Simulation summary

## MoO₂Cl₂(ads) → MoO₂Cl(ads) + Cl(ads) on the Mo(321) surface
optB88-vdW//rev-vdW-DF2 results
remark: the same calculation in rev-vdW-DF2 missed its lab check; it probably has a faster way to split; no saddle, as the path falls straight to the products
activation energy along the proposed path, from the adsorbed reactant: 0.21 eV
barrier along the proposed path, relative to the gas-phase reactant: -5.89 eV

## amorphous HfO₂ with 6.7 F/nm², reaction Hf(PMe3)2* + 4 F* → Hf vacancy + HfF4(PMe3)2(g) at a top Hf atom (originally bonded to 5 F and 1 O), 1.19 nm^2 surface supercell
r2SCAN+rVV10 results
remark: not checked against measurements; a state may be metastable; crowded by its periodic images; one patch of a glass that a learned potential made; the surface is metastable, as it has a lower form
energy cost of releasing the etch product from the surface into the gas phase: 4.15 eV

## reduced-density amorphous InGaZnO₄ (ρ = 4.75 g cm⁻³), O atom (bonded to 1 In, 1 Ga and 1 Zn at 1.87 to 2.12 Å), defect-free, melt-quenched sample 4
HSE06 on r2SCAN geometries results
remark: such values missed their lab check; a learned potential made the glass
¹⁷O quadrupolar coupling constant C_Q: 5.03 MHz

## gallium mononitride, Ge substitutional on N, minimum-energy configuration at every charge state
DD-r2SCAN results
remark: not checked against measurements
V_rel (q = -1, EF = VBM): 19.2 Å³
relaxation volume of the defect with charge -1, electron chemical potential at the CBM: 13.2 Å³
slope of defect formation energy vs. (001) biaxial tensile strain, charge state -1, Fermi level at VBM: -339 meV/%
dE_f/dε (uniaxial stress ∥ [100], tensile ε > 0, q = -1, EF = E_VBM): -114 meV/%